Computed values

gaseous IrBr(CO)3, name: bromotricarbonyliridium by PBE0-D3(BJ)//ωB97X-D3(BJ) (remark: not checked against measurements) -> vertical ionization energy 9.07 eV, adiabatic ionization energy 8.91 eV, vertical electron affinity 1.48 eV, adiabatic electron affinity 1.77 eV, anion vertical detachment energy 2.15 eV
gaseous Fe(O2CH)2, name: bis(formato)iron by B2GP-PLYP-D3(BJ)//ωB97X-D3(BJ) (remark: not checked against measurements) -> vertical ionization energy 9.51 eV, adiabatic ionization energy 9.03 eV
gaseous WFCl, name: chlorofluorotungsten by CCSD(T)//ωB97X-D3(BJ) (remark: not checked against measurements; includes a large, rough spin-orbit shift; a ground state's spin is unsure) -> vertical ionization energy 8.34 eV
gaseous InCl(OMe), name: chloro(methoxo)indium by ωB97M-V//ωB97X-D3(BJ) (remark: not checked against measurements) -> vertical ionization energy 8.72 eV, adiabatic ionization energy 7.77 eV, vertical electron affinity 2.36 eV, adiabatic electron affinity 2.98 eV, anion vertical detachment energy 3.42 eV